hexagonal hafnium gold gallium nitride (Hf4AuGaN2) (P-6m2, no. 187)
functional: r²SCAN
volume: 15.6 Å³ per atom